Q: What does optB86b-vdW on r2SCAN geometries give for La diffusion by exchange with a vacancy in hexagonal niobium(III) nitride [P-6m2, hexagonal] (on Nb's site, paired with a vacancy of Nb) (remark: not checked against measurements; activation energies built on it missed their lab check)?
A: The migration barrier (within the (001) plane) is 3.50 eV, the upper bound on the migration barrier (in all three dimensions) is 3.72 eV and the top of the highest hop in which the guest moves (above the lowest guest-vacancy pair) is 1.30 eV.

Q: What does all-electron r2SCAN ΔSCF on r2SCAN+rVV10 geometries give for a C atom (bonded to O and 2 F) of gaseous carbonyl fluoride (COF2) (isolated molecule)?
A: The core-level C 1s binding-energy shift (relative to C bonded to 4 H in gaseous CH4) is 8.57 eV.

Task: estimate the rev-vdW-DF2 result for an ordered monolayer of the carboxylic acid C8H8O2 (R-COOH → RCOO* + ½ H2, R = benzyl) on pristine (111) facet of Al (4.84 molecules per nm², 2 per cell) (remark: this kind of calculation missed its lab check; such changes were mostly too negative; a thicker slab binds a little more weakly).
Answer: change in work function on coating -1.45 eV

Q: What does rev-vdW-DF2 give for the reaction NH3* → NH2* + H* on Ir(211) precovered with 1.6 hfac per nm² (1.82 nm² cell, hfac: hexafluoroacetylacetonate) (remark: this method missed its lab check on clean surfaces' barriers)?
A: The activation barrier from the adsorbed reactant is 1.15 eV and the reverse activation barrier from the separately adsorbed products is 1.45 eV.